{"formula": "Cd2AsAt", "sg": "I-42d", "xc": "PET-MAD-S 1.6+D3(BJ) (machine-learned potential)", "bulk modulus K [GPa]": 33}
{"formula": "Na2Ag2ThS4", "sg": "C2/m", "xc": "PET-OMat-S (machine-learned potential)", "bulk modulus K [GPa]": 30}
{"formula": "MgMoPt6", "sg": "P4/mmm", "xc": "EAM (force field)", "bulk modulus K [GPa]": 202}
{"formula": "Mg2ScAl3O8", "sg": "R-3m", "xc": "PET-MAD-S 1.6 (machine-learned potential)", "bulk modulus K [GPa]": 178}
{"formula": "HgAl4Sb4S", "sg": "R3m", "xc": "PET-OMat-S (machine-learned potential)", "bulk modulus K [GPa]": 47}
{"formula": "ordered Hg0.125Zn0.875S", "sg": "P3m1", "xc": "PET-MAD-S 1.6 (machine-learned potential)", "bulk modulus K [GPa]": 72}
{"formula": "CdBe2STe2", "sg": "C222", "xc": "DFT-PBEsol", "bulk modulus K [GPa]": 65}
{"formula": "ScRhPtAu", "sg": "Pmmm", "xc": "PET-MAD-S 1.6 (machine-learned potential)", "bulk modulus K [GPa]": 171}
{"formula": "InAsO4", "sg": "Cmcm", "xc": "PET-OMAD-S (machine-learned potential)", "bulk modulus K [GPa]": 78}
{"formula": "strontium metaniobate", "sg": "Pbam", "xc": "PBE0-1/3", "bulk modulus K [GPa]": 129}
{"formula": "Heusler Rh2CuSn", "xc": "DFT-r2SCAN", "bulk modulus K [GPa]": 199}
{"formula": "BaLaZn4", "sg": "P6/mmm", "xc": "MACE-MPA-0 (machine-learned potential)", "bulk modulus K [GPa]": 38}